Computed values

Compound & Space group & Method & Remark & Result \\
\hline
InGa$_{2}$B$_{2}$Sb$_{5}$ & #160 & MACE-MPA-0 (machine-learned potential) & - & arithmetic mean of the Voigt and Reuss shear moduli 22.41 GPa; Hill Young's modulus E$_{H}$ 59.07 GPa; single-crystal elastic constant C11 76.80 GPa; single-crystal elastic constant C12 32.40 GPa; single-crystal elastic constant C13 41.15 GPa; single-crystal elastic constant C33 116.8 GPa \\
CoAgCu5 & R3m & EAM (force field) & - & arithmetic mean of the Voigt and Reuss shear moduli 30.05 GPa; Hill Young's modulus E$_{H}$ 83.31 GPa; single-crystal elastic constant C11 169.4 GPa; single-crystal elastic constant C12 96.46 GPa; single-crystal elastic constant C13 85.48 GPa; single-crystal elastic constant C33 228.8 GPa \\
BaCaTe4 & P4/nbm & PET-MAD-S 1.6 (machine-learned potential) & - & arithmetic mean of the Voigt and Reuss shear moduli 19.36 GPa; Hill Young's modulus E$_{H}$ 48.73 GPa; single-crystal elastic constant C11 54.35 GPa; single-crystal elastic constant C12 36.20 GPa; single-crystal elastic constant C13 17.34 GPa; single-crystal elastic constant C33 54.87 GPa \\
Zn$_{5}$Cd$_{3}$S$_{2}$Se$_{4}$Te$_{2}$ & #8 & Stillinger-Weber (force field) & - & arithmetic mean of the Voigt and Reuss shear moduli 32.43 GPa; Hill Young's modulus E$_{H}$ 83.94 GPa; frequency of the highest optical mode at Γ in the computed cell 406.4 1/cm; excess enthalpy over a mechanical mixture of Amm2 Cd$_{4}$SSe$_{2}$Te and Amm2 Zn$_{4}$SSe$_{2}$Te 16.82 meV per atom; Poisson's ratio (Voigt–Reuss–Hill average) 0.294; polycrystalline P-wave velocity 4.561 km s⁻¹ \\
Nb$_{3}$W$_{2}$Mo$_{3}$ & #2 & PET-OMAD-S (machine-learned potential) & - & arithmetic mean of the Voigt and Reuss shear moduli 81.22 GPa; Hill Young's modulus E$_{H}$ 217.4 GPa; Poisson's ratio (Voigt–Reuss–Hill average) 0.339; polycrystalline P-wave velocity 5.268 km s⁻¹; transverse acoustic velocity v$_{T}$ in polycrystalline form 2.602 km s⁻¹; θ$_{D}$ from the mean sound velocity 343.9 K \\
Ti$_{2}$WSi$_{2}$ & #127 & PET-OMAD-S (machine-learned potential) & - & arithmetic mean of the Voigt and Reuss shear moduli 116.4 GPa; Hill Young's modulus E$_{H}$ 287.4 GPa; single-crystal elastic constant C11 353.1 GPa; single-crystal elastic constant C12 135.9 GPa; single-crystal elastic constant C13 106.3 GPa; single-crystal elastic constant C33 250.2 GPa \\
FeCoGa & #107 & MACE-MPA-0 (machine-learned potential) & - & arithmetic mean of the Voigt and Reuss shear moduli 53.99 GPa; Hill Young's modulus E$_{H}$ 145.3 GPa; single-crystal elastic constant C11 170.0 GPa; single-crystal elastic constant C12 138.9 GPa; single-crystal elastic constant C13 152.9 GPa; single-crystal elastic constant C33 201.1 GPa \\
Y2Ni2Se & R-3m & PET-OMat-S (machine-learned potential) & - & arithmetic mean of the Voigt and Reuss shear moduli 29.30 GPa; Hill Young's modulus E$_{H}$ 78.33 GPa; single-crystal elastic constant C11 122.0 GPa; single-crystal elastic constant C12 74.73 GPa; single-crystal elastic constant C13 52.81 GPa; single-crystal elastic constant C33 117.5 GPa \\
CaFe2SiP & I4mm & PET-OMat-S (machine-learned potential) & - & arithmetic mean of the Voigt and Reuss shear moduli 80.29 GPa; Hill Young's modulus E$_{H}$ 189.7 GPa; single-crystal elastic constant C11 233.1 GPa; single-crystal elastic constant C12 55.45 GPa; single-crystal elastic constant C13 51.53 GPa; single-crystal elastic constant C33 137.5 GPa \\
CuGaSeTe & #24 & PET-OMat-S (machine-learned potential) & - & arithmetic mean of the Voigt and Reuss shear moduli 24.66 GPa; Hill Young's modulus E$_{H}$ 63.92 GPa; Poisson's ratio (Voigt–Reuss–Hill average) 0.296; polycrystalline P-wave velocity 3.913 km s⁻¹; transverse acoustic velocity v$_{T}$ in polycrystalline form 2.106 km s⁻¹; θ$_{D}$ from the mean sound velocity 238.2 K \\
Li$_{2}$SiSe$_{3}$ & #36 & r2SCAN meta-GGA & - & arithmetic mean of the Voigt and Reuss shear moduli 14.63 GPa; Hill Young's modulus E$_{H}$ 38.16 GPa; frequency of the highest optical mode at Γ in the computed cell 475.6 1/cm; Poisson's ratio (Voigt–Reuss–Hill average) 0.304; polycrystalline P-wave velocity 3.950 km s⁻¹; transverse acoustic velocity v$_{T}$ in polycrystalline form 2.095 km s⁻¹ \\
Cr$_{3}$Fe & #166 & MEAM (force field) & - & arithmetic mean of the Voigt and Reuss shear moduli 98.37 GPa; Hill Young's modulus E$_{H}$ 253.4 GPa; single-crystal elastic constant C11 343.7 GPa; single-crystal elastic constant C12 142.3 GPa; single-crystal elastic constant C13 115.1 GPa; single-crystal elastic constant C33 360.1 GPa \\
Mg$_{2}$MnIBr$_{5}$ & #8 & r2SCAN+rVV10 & - & arithmetic mean of the Voigt and Reuss shear moduli 11.09 GPa; Hill Young's modulus E$_{H}$ 28.02 GPa; maximum local spin moment 4.594 μB; excess enthalpy over a mechanical mixture of P$\bar{3}$1m Mg$_{2}$MnI$_{6}$ and P$\bar{3}$1m Mg$_{2}$MnBr$_{6}$ 7.813 meV per atom; Poisson's ratio (Voigt–Reuss–Hill average) 0.263 \\
RbNaMgCdBi$_{2}$ & #25 & PET-MAD-S 1.6 (machine-learned potential) & - & arithmetic mean of the Voigt and Reuss shear moduli 11.45 GPa; Hill Young's modulus E$_{H}$ 28.84 GPa; excess enthalpy over a mechanical mixture of P4mm RbNaMg$_{2}$Bi$_{2}$ and P4mm RbNaCd$_{2}$Bi$_{2}$ -6.927 meV per atom; Poisson's ratio (Voigt–Reuss–Hill average) 0.259; polycrystalline P-wave velocity 2.540 km s⁻¹; transverse acoustic velocity v$_{T}$ in polycrystalline form 1.449 km s⁻¹ \\
Sc4Hf4BiAs3 & I4mm & PET-OMAD-S (machine-learned potential) & - & arithmetic mean of the Voigt and Reuss shear moduli 38.67 GPa; Hill Young's modulus E$_{H}$ 102.4 GPa; frequency of the highest optical mode at Γ in the computed cell 246.1 1/cm; excess enthalpy over a mechanical mixture of P4/nmm ScHfBi and P4/nmm ScHfAs 31.13 meV per atom; Poisson's ratio (Voigt–Reuss–Hill average) 0.324; polycrystalline P-wave velocity 4.060 km s⁻¹ \\
GaAlTe$_{3}$ & #9 & PET-OMat-S (machine-learned potential) & - & arithmetic mean of the Voigt and Reuss shear moduli 15.66 GPa; Hill Young's modulus E$_{H}$ 38.07 GPa; Poisson's ratio (Voigt–Reuss–Hill average) 0.216; polycrystalline P-wave velocity 2.996 km s⁻¹; transverse acoustic velocity v$_{T}$ in polycrystalline form 1.804 km s⁻¹; θ$_{D}$ from the mean sound velocity 185.0 K \\
Ga$_{3}$Al$_{2}$P$_{3}$Sb$_{2}$ & #160 & PET-OMAD-S (machine-learned potential) & - & arithmetic mean of the Voigt and Reuss shear moduli 33.10 GPa; Hill Young's modulus E$_{H}$ 84.92 GPa; single-crystal elastic constant C11 110.0 GPa; single-crystal elastic constant C12 42.47 GPa; single-crystal elastic constant C13 38.18 GPa; single-crystal elastic constant C33 129.8 GPa \\
ordered AlSb$_{0.75}$P$_{0.25}$ & #215 & HSE06 hybrid DFT & - & arithmetic mean of the Voigt and Reuss shear moduli 36.40 GPa; Hill Young's modulus E$_{H}$ 91.36 GPa; excess enthalpy over a mechanical mixture of F$\bar{4}$3m AlP and F$\bar{4}$3m AlSb 52.76 meV per atom; Poisson's ratio (Voigt–Reuss–Hill average) 0.255; empirical Vickers hardness estimate 5.497 GPa; polycrystalline P-wave velocity 5.330 km s⁻¹ \\
Ir$_{2}$CoGe$_{4}$ & #12 & SevenNet-l3i5 (machine-learned potential) & - & arithmetic mean of the Voigt and Reuss shear moduli 40.71 GPa; Hill Young's modulus E$_{H}$ 109.4 GPa; Poisson's ratio (Voigt–Reuss–Hill average) 0.344; polycrystalline P-wave velocity 4.026 km s⁻¹; transverse acoustic velocity v$_{T}$ in polycrystalline form 1.964 km s⁻¹; θ$_{D}$ from the mean sound velocity 258.0 K \\
TiVO$_{4}$ & #12 & GGA-PBEsol & - & arithmetic mean of the Voigt and Reuss shear moduli 62.94 GPa; Hill Young's modulus E$_{H}$ 169.5 GPa; maximum local spin moment 0.681 μB; Poisson's ratio (Voigt–Reuss–Hill average) 0.347; polycrystalline P-wave velocity 8.275 km s⁻¹; transverse acoustic velocity v$_{T}$ in polycrystalline form 4.009 km s⁻¹ \\
Y$_{3}$Zn$_{2}$Ga & #123 & PET-OMAD-S (machine-learned potential) & - & arithmetic mean of the Voigt and Reuss shear moduli 32.45 GPa; Hill Young's modulus E$_{H}$ 82.83 GPa; single-crystal elastic constant C11 86.68 GPa; single-crystal elastic constant C12 47.60 GPa; single-crystal elastic constant C13 50.39 GPa; single-crystal elastic constant C33 85.47 GPa \\
AuAg$_{4}$ & #87 & PET-MAD-S 1.6 (machine-learned potential) & - & arithmetic mean of the Voigt and Reuss shear moduli 27.68 GPa; Hill Young's modulus E$_{H}$ 75.50 GPa; single-crystal elastic constant C11 121.5 GPa; single-crystal elastic constant C12 73.94 GPa; single-crystal elastic constant C13 81.07 GPa; single-crystal elastic constant C33 115.7 GPa \\
Nb$_{8}$MnReMo$_{2}$ & #12 & PET-OMat-S (machine-learned potential) & - & arithmetic mean of the Voigt and Reuss shear moduli 65.50 GPa; Hill Young's modulus E$_{H}$ 177.2 GPa; frequency of the highest optical mode at Γ in the computed cell 248.4 1/cm; excess enthalpy over a mechanical mixture of Cmmm Nb$_{4}$ReMo and Cmmm Nb$_{4}$MnMo 2.656 meV per atom; Poisson's ratio (Voigt–Reuss–Hill average) 0.353; polycrystalline P-wave velocity 5.477 km s⁻¹ \\
NiCu2Al & R3m & EAM (force field) & doubtful: it relaxed to a cell whose proportions differ from the given one's by over 8% & arithmetic mean of the Voigt and Reuss shear moduli 27.06 GPa; Hill Young's modulus E$_{H}$ 72.70 GPa; single-crystal elastic constant C11 122.2 GPa; single-crystal elastic constant C12 56.80 GPa; single-crystal elastic constant C13 45.62 GPa; single-crystal elastic constant C33 158.4 GPa \\
VP4 & C2/m & MACE-MPA-0 (machine-learned potential) & - & arithmetic mean of the Voigt and Reuss shear moduli 86.95 GPa; Hill Young's modulus E$_{H}$ 206.3 GPa; Poisson's ratio (Voigt–Reuss–Hill average) 0.186; polycrystalline P-wave velocity 7.608 km s⁻¹; transverse acoustic velocity v$_{T}$ in polycrystalline form 4.723 km s⁻¹; θ$_{D}$ from the mean sound velocity 630.0 K \\
Li$_{2}$HPS$_{4}$ & #1 & PET-OMAD-S (machine-learned potential) & - & arithmetic mean of the Voigt and Reuss shear moduli 11.24 GPa; Hill Young's modulus E$_{H}$ 28.83 GPa; frequency of the highest optical mode at Γ in the computed cell 2054 1/cm; Poisson's ratio (Voigt–Reuss–Hill average) 0.282; polycrystalline P-wave velocity 4.307 km s⁻¹; transverse acoustic velocity v$_{T}$ in polycrystalline form 2.372 km s⁻¹ \\
CuGeNO & #26 & SevenNet-l3i5 (machine-learned potential) & - & arithmetic mean of the Voigt and Reuss shear moduli 38.10 GPa; Hill Young's modulus E$_{H}$ 91.91 GPa; Poisson's ratio (Voigt–Reuss–Hill average) 0.206; polycrystalline P-wave velocity 4.540 km s⁻¹; transverse acoustic velocity v$_{T}$ in polycrystalline form 2.762 km s⁻¹; θ$_{D}$ from the mean sound velocity 378.6 K \\
FeMnCo$_{2}$Ni$_{8}$ & #162 & MACE-MPA-0 (machine-learned potential) & - & arithmetic mean of the Voigt and Reuss shear moduli 80.74 GPa; Hill Young's modulus E$_{H}$ 210.9 GPa; single-crystal elastic constant C11 296.1 GPa; single-crystal elastic constant C12 141.8 GPa; single-crystal elastic constant C13 99.74 GPa; single-crystal elastic constant C33 359.3 GPa \\
Cs$_{2}$PdTe$_{2}$ & #55 & MACE-MPA-0 (machine-learned potential) & - & arithmetic mean of the Voigt and Reuss shear moduli 5.62 GPa; Hill Young's modulus E$_{H}$ 15.24 GPa; Poisson's ratio (Voigt–Reuss–Hill average) 0.356; polycrystalline P-wave velocity 2.186 km s⁻¹; transverse acoustic velocity v$_{T}$ in polycrystalline form 1.034 km s⁻¹; θ$_{D}$ from the mean sound velocity 101.6 K \\
Ba$_{2}$SrCaS$_{4}$ & #10 & PET-MAD-S 1.6 (machine-learned potential) & - & arithmetic mean of the Voigt and Reuss shear moduli 31.89 GPa; Hill Young's modulus E$_{H}$ 79.06 GPa; frequency of the highest optical mode at Γ in the computed cell 253.2 1/cm; Poisson's ratio (Voigt–Reuss–Hill average) 0.239; polycrystalline P-wave velocity 4.961 km s⁻¹; transverse acoustic velocity v$_{T}$ in polycrystalline form 2.904 km s⁻¹ \\
Au$_{6}$Cu & #139 & PET-OMat-S (machine-learned potential) & doubtful: the cells may differ in a second way, such as a distortion that only some of them made, so their differences needn't come from the stated change & arithmetic mean of the Voigt and Reuss shear moduli 9.80 GPa; Hill Young's modulus E$_{H}$ 28.68 GPa; frequency of the highest optical mode at Γ in the computed cell 183.0 1/cm \\
TiNiGe half-Heusler & - & DFT-LDA & - & arithmetic mean of the Voigt and Reuss shear moduli 93.96 GPa; Hill Young's modulus E$_{H}$ 238.6 GPa; single-crystal elastic constant C11 281.9 GPa; single-crystal elastic constant C12 117.8 GPa; single-crystal elastic constant C44 102.9 GPa; Poisson's ratio (Voigt–Reuss–Hill average) 0.270 \\